Calculated properties

CuAl2 [I4/mcm], randomly placed Ti atoms on Al sites, 11.9 per 100 lattice sites, or 18% of the Al sites by GGA-PBEsol => DOS at EF 0.51 states/(eV atom)
Ir (iridium) [Fm-3m], random substitution of iridium by rhodium, 5.8 defects per 100 lattice sites by GGA-PBEsol => DOS at EF 0.88 states/(eV atom)
Ni3Al (trinickel aluminide) [Pm-3m], atomic site-swapping disorder, long-range order parameter S = 0.00 (S = 1 fully ordered, S = 0 fully random), ferromagnetic starting moments by LDA on PBEsol geometries (remark: any ferromagnetism of this host is weak, and may not be real) => DOS at EF 0.95 states/(eV atom), excess energy per atom over the defect-free crystal 0.128 eV per atom
Rh (rhodium metal) [Fm-3m], random substitution of rhodium by titanium, 2.9 defects per 100 lattice sites by GGA-PBEsol => DOS at EF 1.2 states/(eV atom)
Al2Sc [Fd-3m], free-standing 0.95 nm diameter [110] nanowire, 21 atoms per repeat, as Al14Sc7 by PBEsol on rescaled r2SCAN geometries (remark: the density wasn't fully converged) => DOS at EF 1.37 states/(eV atom)
Al (aluminum) [Fm-3m], random substitution of aluminum by arsenic, 2.9 defects per 100 lattice sites by GGA-PBEsol => DOS at EF 0.41 states/(eV atom)
Ta2N (ditantalum nitride) [P-3m1], isolated 1.47 nm thick (0001) slab, atomic layers: 9, termination: Ta on N (both surfaces), as-cut outer layer spacing: 1.26 Å by PBEsol + non-self-consistent spin-orbit coupling on rescaled r2SCAN geometries => DOS at EF 0.416 states/(eV atom)